## Ge dangling bond with three Ge back-bonds in the near-interface region of Ge(001) covered by HfO₂, 0.7 Å into the Ge from interface 2, the lower (001) face of Ge against HfO2, total charge 0, reaction: Ge-H + H′2 → Ge-H′ + HH′
HSE06 results
remark: one path at one site in one model; an end point may not be fully relaxed; the path dips below its start; not checked against measurements
reaction energy, ΔE: 0.00 eV

## threefold-coordinated Si atom bonded to two Si and one O, close to the HfO₂/Si(001) interface, 0.6 Å into the Si from interface 2, the lower (001) face of Si against HfO2, total charge 0, reaction: among the atoms of Si-F + H2O, a step that breaks Si-F, Hf-O, O-Hf, Hf-O and O-H and forms Si-O, O-Hf, O-H, Hf-F and Hf-O
HISS results
remark: one path at one site in one model; an end point may not be fully relaxed; the path dips below its end; the products have a lower arrangement; not checked against measurements
reaction energy, ΔE: 1.35 eV